Simulation summary

Formula & Symmetry & Case & Theory & Remark & Result \\
\hline
(010) Ge$_{2}$NiTi surface & #31 & t$_{film}$ = 11.5 Å & PBEsol & - & electronic DOS in a window of about ±0.2 eV centered on the Fermi energy 0.542 states/eV per atom \\
(010) AgCo$_{2}$Cu surface & #8 & t$_{film}$ = 7.7 Å & PBEsol & - & electronic DOS in a window of about ±0.2 eV centered on the Fermi energy 1.001 states/eV per atom; spin polarization ratio near the Fermi energy -65.90 %; maximum local spin moment 1.802 μB \\
BaTe$_{6}$Zr & #38 & isolated sheet, 1L nanosheet & r²SCAN & - & electronic DOS in a window of about ±0.2 eV centered on the Fermi energy 0.346 states/eV per atom \\
GeMo & #198 & - & PBEsol & - & electronic DOS in a window of about ±0.2 eV centered on the Fermi energy 0.752 states/eV per atom \\
Cu & Fm-3m & (311) surface, 9.7 Å film & PW91 & - & electronic DOS in a window of about ±0.2 eV centered on the Fermi energy 0.318 states/eV per atom \\
(100) monoclinic tungsten diphosphide surface & - & t$_{film}$ = 14.8 Å & PW91 & - & electronic DOS in a window of about ±0.2 eV centered on the Fermi energy 0.400 states/eV per atom \\
(11-20) La$_{2}$NiSi$_{3}$ surface & #187 & t$_{film}$ = 4.0 Å & PBE & - & electronic DOS in a window of about ±0.2 eV centered on the Fermi energy 0.773 states/eV per atom \\
Ge$_{2}$MoSi$_{2}$Ta & - & slab cut parallel to the (100) plane, film thickness ~8 Å, plane indexed on the ordered lattice & SCAN & - & electronic DOS in a window of about ±0.2 eV centered on the Fermi energy 0.557 states/eV per atom \\
PdSn4 & Ccce & (110) surface, 8.6 Å film & PBE & doubtful & electronic DOS in a window of about ±0.2 eV centered on the Fermi energy 0.465 states/eV per atom \\
(11-20) 1T-palladium ditelluride surface & - & t$_{film}$ = 4.0 Å & PBE & - & electronic DOS in a window of about ±0.2 eV centered on the Fermi energy 0.551 states/eV per atom \\
NiSbSe & P213 & (001) surface, 12.1 Å film & PBEsol & - & electronic DOS in a window of about ±0.2 eV centered on the Fermi energy 0.465 states/eV per atom \\
(110) B2 AlPd surface & - & t$_{film}$ = 8.7 Å & RPBE & - & electronic DOS in a window of about ±0.2 eV centered on the Fermi energy 0.411 states/eV per atom \\
YMnAs2 & P4/nmm & - & r²SCAN & - & electronic DOS in a window of about ±0.2 eV centered on the Fermi energy 0.340 states/eV per atom; spin polarization ratio near the Fermi energy 5.89 %; maximum local spin moment 3.631 μB \\
(110) FeGa$_{2}$Pt surface & #123 & t$_{film}$ = 10.5 Å & PBE & doubtful & electronic DOS in a window of about ±0.2 eV centered on the Fermi energy 0.674 states/eV per atom \\
PbSe$_{3}$Sn & #156 & - & rev-vdW-DF2 & - & electronic DOS in a window of about ±0.2 eV centered on the Fermi energy 0.250 states/eV per atom \\
cubic GaMn$_{3}$ & #225 & - & LDA & not the ground state; doubtful: the cells may be in different spin or electronic states, so their differences needn't come from the stated change & electronic DOS in a window of about ±0.2 eV centered on the Fermi energy 1.766 states/eV per atom \\